Calculated properties

antiperovskite Co3InN by r2SCAN → rms displacement along one axis at 0 K (Co) 0.040 Å, rms displacement along one axis at 0 K (In) 0.033 Å, rms displacement along one axis at 0 K (N) 0.050 Å
tetragonal Mn2Pt8P (space group No. 123) by r2SCAN + SOC → orbital moments (spins along c, Mn) 0.022 μB, orbital moments (spins along a, Mn) 0.025 μB, orbital moments (spins along a, P) -0.004 μB